compound	space group	system	method	remark	result
Sc₅AsTe₅	C2/m, No. 12	Lu-for-Sc substitution (Lu_Sc) (site 3 of 3), site fraction 1/20	WC	doubtful: it includes the strain energy of another functional's geometry	substitution energy E_sub 0.00 eV
L12 AgCu3	Pm-3m	(111) surface, 4.3 Å film	LDA (VWN)	-	mean density of states in a window of roughly ±0.2 eV centred on E_F 0.301 states/eV per atom
CrYO₄F	C2/m, No. 12	S-for-O substitution (S_O) (site 1 of 3), site fraction 1/16	HISS	-	calculated largest gap near E_F 3.265 eV; calculated energy gap between occupied and unoccupied states 3.265 eV
Bi₃GaAl₂Cs₃H₃	R3, No. 146	-	HSE	-	ΔE_mix vs. P3m1 CsGaBiH and P3m1 CsAlBiH 1.344 meV per atom
NaCl-type InSe	-	(001) facet, film thickness 14.5 Å	DFT-LDA	-	mean density of states in a window of roughly ±0.2 eV centred on E_F 0.459 states/eV per atom
In₆Mg₂Sr	Immm, No. 71	(100) facet, film thickness 8.9 Å	HSE	-	calculated VBM–CBM gap 0.00 eV
PtHf₂Se₄TeS	Cm, No. 8	-	PET-OMat-S+D3(BJ) (machine-learned potential)	-	cell volume per atom 23.2 Å3/atom
ScGdGe	I4/mmm, No. 139	(100) facet, film thickness 8.4 Å	HSE	doubtful: it includes the strain energy of another functional's geometry	surface energy γ 1.30 J/m²
Sc3Rh2In3	P-62m	(10-10) surface, 12.8 Å film	rMS-RPBEl	doubtful	mean density of states in a window of roughly ±0.2 eV centred on E_F 0.619 states/eV per atom
Mo₂W₂NbS₁₀	Cm, No. 8	freestanding sheet, number of layers: 2	r²SCAN	-	mean density of states in a window of roughly ±0.2 eV centred on E_F 0.238 states/eV per atom
Pd₂Zr₃Ti	P4mm, No. 99	-	GGA-PBEsol	-	cell volume per atom 18.5 Å3/atom
Ir₄YMg	F4̄3m, No. 216	-	r2SCAN+SOC	-	mean density of states in a window of roughly ±0.4 eV centred on E_F 0.788 states/eV per atom
Th2Al2C3	Pnnm	(010) surface, 11.5 Å film	r²SCAN	-	surface energy γ 2.11 J/m²
MgSe₂	C2/m, No. 12	(100) facet, film thickness 9.2 Å	r²SCAN	-	VBM depth below vacuum 5.48 eV
Mo₂Ta	P3̄m1, No. 164	Re-for-Mo substitution (Re_Mo) (next to 2 Mo and 6 Ta), site fraction 1/24	r²SCAN	-	substitution energy E_sub -0.52 eV
WIr2Al8	Immm	-	r2SCAN+SOC	doubtful: it includes the strain energy of another functional's geometry	formation energy per atom -0.56 eV/atom
NiIrV₆	Pm3̄, No. 200	Cu-for-Ir substitution (Cu_Ir), site fraction 1/4	r2SCAN+rVV10	-	mean density of states in a window of roughly ±0.4 eV centred on E_F 1.052 states/eV per atom
Bi2Sb4Se4Te5	P1	neutral Sb vacancy (site 2 of 4), 30-atom cell	N12	-	calculated largest gap near E_F 0.328 eV; calculated energy gap between occupied and unoccupied states 0.000 eV
AuAg₂Ni₉C₃	P3̄m1, No. 164	-	GGA-PBEsol	-	formation energy per atom 0.08 eV/atom
CuPdHf	I4mm, No. 107	(110) facet, film thickness 9.5 Å	r2SCAN+SOC	-	mean density of states in a window of roughly ±0.2 eV centred on E_F 0.455 states/eV per atom
matlockite-type GdOCl	-	(100) facet, film thickness 3.9 Å	HSE03	-	maximum spin magnetic moment on a single atom 6.904 μB
Nb2C	P-3m1	W substituting for Nb, 1 in 18	r²SCAN	-	mean density of states in a window of roughly ±0.4 eV centred on E_F 0.384 states/eV per atom
Au₂K₂Cs	Cmc2₁, No. 36	(100) facet, film thickness 5.1 Å	HSE	-	WF 1.76 eV
CdAg₂GeSeTe₃	Cm, No. 8	-	GGA-PBEsol	-	K_0 48 GPa